Q: What does HSE06 hybrid DFT give for an O vacancy with added H near the interface of amorphous HfO2 on amorphous InGaZnO4 (0.8 Å into the amorphous InGaZnO4 from interface 1) (remark: one site in one model; a nearby site is lower; a lower state of another sort isn't counted; includes a wider rearrangement of the stack; a lower structure may be missing; the passivant doesn't stay bonded at the defect; not checked against measurements)?
A: The passivation reaction energy (negative if exothermic) exchanging atoms with H2 molecules (Fermi level at mid-gap of amorphous InGaZnO4) is -2.35 eV.

Task: estimate the r2SCAN meta-GGA result for C replacing O, plus added H, near the interface of an amorphous HfO2 layer on amorphous InGaZn4O7 (a-InGaZn4O7 side of interface 1, d = 6.2 Å) (remark: one site in one model; includes a wider rearrangement of the stack; an unsure charge correction; not checked against measurements).
Answer: passivation reaction energy (negative if exothermic) exchanging atoms with H2 molecules (Fermi level at mid-gap of amorphous InGaZn4O7) -1.22 eV